First-principles data

crystal, system, theory, remark, result
bond scission of adsorbed CH2CH2CH2C that gives CHCH2CH2C* and H* on ruthenium (0001), -, harmonic transition-state theory on optB88-vdW//rev-vdW-DF2, the same calculation in rev-vdW-DF2 missed its lab check on barriers, "log10(kf/s⁻¹) at 200 °C 9.5; log10(kf/s⁻¹) at 300 °C 10.1; log10(kf/s⁻¹) at 400 °C 10.6; log10 of the site-normalized backward rate constant in s⁻¹ at unit coverages, 300 °C 7.5"
surface decomposition of Si3H8* to SiH3SiH2SiH2* + H* on the Si termination of TiSi2(111) in the C54 phase, -, harmonic transition-state theory on rev-vdW-DF2, this method missed its lab check on barriers; it probably has a faster way to split, "log10(kf/s⁻¹) at 200 °C 11.2; log10(kf/s⁻¹) at 300 °C 11.5; log10(kf/s⁻¹) at 400 °C 11.7; log10 of the site-normalized backward rate constant in s⁻¹ at unit coverages, 300 °C 8.3; log10 of the reactive sticking coefficient at 300 °C -0.2"
the reaction Rh(cod)(Cp)* + O* → Rh(cyclo[CCHCHCHCH])(cod)* + OH* on Rh(111) precovered with 5.1 O per nm², "1.57 nm² cell, cod: 1,5-cyclooctadiene", harmonic transition-state theory on rev-vdW-DF2, "this method missed its lab check on clean surfaces' barriers; the barrier may be too high, as the path starts above the reactants' lowest state; a lower path, on which other bonds change too, may exist; may be too fast, as any rise to the separated fragments isn't counted", "log10 k_fwd (s⁻¹ per site, unit coverages) at 200 °C 0.0; log10 k_fwd (s⁻¹ per site, unit coverages) at 300 °C 2.2; log10 k_fwd (s⁻¹ per site, unit coverages) at 400 °C 3.8"
bond scission of adsorbed SiF(CH3)2 that gives Si(CH3)2* and F* on molybdenum (110), -, harmonic transition-state theory on RPBE//rev-vdW-DF2, -, "log10(kf/s⁻¹) at 200 °C 7.2; log10(kf/s⁻¹) at 300 °C 8.3; log10(kf/s⁻¹) at 400 °C 9.0; log10 of the site-normalized backward rate constant in s⁻¹ at unit coverages, 300 °C 8.7"
dissociation step *CF3C(O)CCO → *CC(CF3)O + *CO on the (211) facet of Ir, -, harmonic transition-state theory on RPBE//rev-vdW-DF2, -, "log10(kf/s⁻¹) at 200 °C 7.1; log10(kf/s⁻¹) at 300 °C 8.3; log10(kf/s⁻¹) at 400 °C 9.2; log10 of the site-normalized backward rate constant in s⁻¹ at unit coverages, 300 °C -5.1"
"decomposition SiH3F* → SiH2F* + H* over MnP-structured RhSi (011), Si termination, axes b < a < c", -, harmonic transition-state theory on r²SCAN+rVV10//rev-vdW-DF2, the same calculation in rev-vdW-DF2 missed its lab check on barriers; no saddle was found on the path, "log10(kf/s⁻¹) at 200 °C 9.5; log10(kf/s⁻¹) at 300 °C 10.5; log10(kf/s⁻¹) at 400 °C 11.2; log10 of the site-normalized backward rate constant in s⁻¹ at unit coverages, 300 °C 2.9; log10 of the reactive sticking coefficient at 300 °C 0.0"
surface reaction AlH(CH3)2I* + TaI4* ⟶ Ta(CH3)I4* + AlH(CH3)I* on the Al-terminated Al3Ta(110) slab, -, harmonic transition-state theory on optB88-vdW//rev-vdW-DF2, "the same calculation in rev-vdW-DF2 missed its lab check on barriers; a lower path, on which other bonds change too, may exist; no saddle, as the path falls straight to the products", "log10 k_fwd (s⁻¹ per site, unit coverages) at 200 °C -7.0; log10 k_fwd (s⁻¹ per site, unit coverages) at 300 °C -3.9; log10 k_fwd (s⁻¹ per site, unit coverages) at 400 °C -1.7; log10 of the site-normalized backward rate constant in s⁻¹ at unit coverages, 300 °C 3.7"
AlCl2I* -> AlCl2* + I* on γ-TiAl(110) with Al termination, -, harmonic transition-state theory on RPBE//rev-vdW-DF2, the saddle is mainly another motion than the bond's breaking, "log10(kf/s⁻¹) at 200 °C 11.5; log10(kf/s⁻¹) at 300 °C 11.7; log10(kf/s⁻¹) at 400 °C 11.8; log10 of the site-normalized backward rate constant in s⁻¹ at unit coverages, 300 °C 10.7; log10 of the reactive sticking coefficient at 300 °C 0.0"
reaction CH* → C* + H* on Mo/N-terminated β-Mo2N(001), -, harmonic transition-state theory on optB88-vdW//rev-vdW-DF2, the same calculation in rev-vdW-DF2 missed its lab check on barriers, "log10(kf/s⁻¹) at 200 °C 7.8; log10(kf/s⁻¹) at 300 °C 8.7; log10(kf/s⁻¹) at 400 °C 9.3; log10 of the site-normalized backward rate constant in s⁻¹ at unit coverages, 300 °C 6.3"
CH3C_ads → CH2C_ads + H_ads on silicon-terminated tetragonal MoSi2(112), -, harmonic transition-state theory on rev-vdW-DF2, this method missed its lab check on barriers, log10(kf/s⁻¹) at 200 °C 0.8; log10(kf/s⁻¹) at 300 °C 2.9; log10(kf/s⁻¹) at 400 °C 4.4